First-principles data

Calculations on Bi$_2$Y$_2$Te [No. 129] with r²SCAN yield a theoretical bandgap energy of 0.00 eV.
Calculations on AlBiTeO$_6$ [No. 163] with r²SCAN yield a theoretical bandgap energy of 3.00 eV.